First-principles data

Y5Si3H (P63/mcm), r2SCAN structure by HSE06 hybrid DFT (remark: a lower, magnetic state may exist) → ρλ along the a axis at constant λ 54.3 ×10⁻¹⁶ Ω m², (ρ₀λ)_c, constant mean free path 21.8 ×10⁻¹⁶ Ω m², ρ·λ (constant-MFP model, with ρ taken as 3/Tr σ) 36.2 ×10⁻¹⁶ Ω m²
low-density a-InGaZnO4 model with ρ = 4.75 g·cm⁻³, In atom (neighbours O at 2.01, 2.05, 2.06 and 2.06 Å; nearest metal Ga at 3.16 Å; 3.16 Å from the defect) at an O vacancy (charge +1; the missing O was bonded to 1 In and 1 Ga; nearest metals Ga at 1.9 Å, In at 1.9 Å, In at 3.2 Å, Zn at 3.5 Å and Zn at 3.9 Å) by HSE06 on r2SCAN geometries (remark: not checked against measurements; a learned potential made the glass; this method's Ga and In couplings were 30 to 70% too small in two measured radicals; the isotropic part lacks core polarization; this form is never the stable one in HSE06) → isotropic part of the ¹¹⁵In hyperfine tensor -19.2 MHz, ¹¹⁵In A-tensor principal value (smallest by absolute value) -18.5 MHz, ¹¹⁵In hyperfine coupling tensor principal component (intermediate in magnitude) -18.9 MHz, ¹¹⁵In HFCC (largest-magnitude principal component) -20.1 MHz
otherwise clean Si(001)-2×1, with one C atom in the nearest like top site that isn't bonded to the site, reaction Cl* + H* → HCl(g) (recombinative desorption) at the two atoms of one dimer (Si-Cl and Si-H), 2.36 nm² cell by HSE06-D3(BJ)//r2SCAN+rVV10 (remark: r2SCAN+rVV10 missed its lab check on barriers; no saddle was found) → activation energy 2.86 eV
clean Co(0001), reaction AcOH → C2H3O2* + H* (by C-H scission; AcOH = acetic acid), 0.84 nm² cell by rev-vdW-DF2//r2SCAN+rVV10 (remark: r2SCAN+rVV10 missed its lab check on barriers) → transition-state energy relative to the adsorbed state 0.87 eV, apparent activation energy relative to the separated reactants 0.15 eV
wurtzite aluminium nitride, V_N-H_i complex, charge -1, spin 1/2, about C1 symmetry, nucleus: Al with 1 H at 1.65 Å and 3 N at 1.94 to 1.96 Å, 3.08 Å from the atom with the most spin, mean of 2 alike by PBEsol on HSE06 geometries (remark: the isotropic part lacks core polarization) → ²⁷Al Fermi contact coupling A_iso 92.0 MHz, ²⁷Al dipolar hyperfine coupling b (A∥ = a_iso + 2b) 8.37 MHz
TiSi (titanium monosilicide) (Pnma), B_i, most stable site, B next to 2 Si and 4 Ti, B taken from B2H6 with release of H2 by r2SCAN+rVV10 on rescaled r2SCAN geometries (remark: not checked against measurements) → solution energy without ZPE correction 1.45 eV, heat of solution with the ZPE correction calculated in r2SCAN 1.12 eV
outward migration of oxygen at the Al/Ni-terminated (110) surface of NiAl, the most weakly bound atom of an adsorbed layer of 10.0 O atoms/nm² (7 per cell), with the others left on the surface, from its most stable site up to 2.15 Å deep to that on the surface by r2SCAN+rVV10 + harmonic transition-state theory on rescaled rev-vdW-DF2 geometries and vibrations (remark: not checked against measurements; the saddle leads to a state with another adatom moved) → log₁₀(k/s⁻¹) at 200 °C 1.6, log₁₀(k/s⁻¹) at 300 °C 3.5, log₁₀(k/s⁻¹) at 400 °C 4.9
free pair of neutral boron and argon atoms, lowest electronic state found by scalar-relativistic r2SCAN → ε_HOMO(R = 0.7 Å) -3.43 eV, ε_HOMO(R = 0.8 Å) -3.98 eV, ε_HOMO(R = 0.9 Å) -3.59 eV, ε_HOMO(R = 1 Å) -3.49 eV, ε_HOMO(R = 1.1 Å) -3.50 eV, ε_HOMO(R = 1.2 Å) -3.53 eV
Si–N bond cleavage in Si(NHSiH3)2(NH2)-NHSiH3 (silicon nitride cluster model) via acid hydrolysis with aqueous H3O⁺, 3 further explicit waters, etchant at 1 mol/L, associative path by LC-ωPBE-D3(BJ)/SMD//B3LYP-D4 (remark: this method missed its lab check; no saddle was found, so a constrained structure stands in for it) → Gibbs free energy change at 25 °C from the separated reactants to transition state 1 (Si-O bond-forming step) 14.8 kJ mol⁻¹
Mo–ring bond cleavage on Si-terminated Mo3Si(110) (Mo(cyclo[CCHCHCHCH])* → Mo* + cyclo[CCHCHCHCH]*) by r2SCAN+rVV10//rev-vdW-DF2 (remark: the same calculation in rev-vdW-DF2 missed its lab check; a much lower path may exist) → intrinsic activation energy of the surface step, from the adsorbed reactant 2.69 eV
LaCu2Si2 (I4/mmm), r2SCAN structure by DFT (PBEsol) → ρλ along the a axis at constant λ 16.2 ×10⁻¹⁶ Ω m², (ρ₀λ)_c, constant mean free path 13.4 ×10⁻¹⁶ Ω m², ρ·λ (constant-MFP model, with ρ taken as 3/Tr σ) 15.1 ×10⁻¹⁶ Ω m²
nitrogen vacancy near the Si3N4/Si(001) interface, 0.5 Å into the Si from interface 2, at a site bonded to 3 Si, Fermi level at the VBM of Si, against N2 molecules by HSE06 hybrid DFT (remark: one site in one model; probably a metastable form; not checked against measurements) → ΔHf (q = 0) 3.80 eV